a parallel bilayer of Bi2Se3 in AbCaB AbCaB stacking, sites lettered from the bottom, anions in capitals
functional: optB86b-vdW
remark: not checked against measurements
rigid-layer shear mode frequency: 8.9 cm⁻¹
interlayer breathing frequency ω$_{LB}$ in the rigid-layer model: 19.4 cm⁻¹

bilayer of CdI$_2$-type ZnBr$_2$ on SnSe$_2$ with parallel layers in AbC/BcA stacking, sites labeled bottom to top, uppercase for anions and lowercase for cations, strained to the same lattice parameter
functional: r2SCAN+rVV10
remark: not checked against measurements; rough, as the fitted sliding curve is poor
rigid-layer shear mode frequency: 12.8 cm⁻¹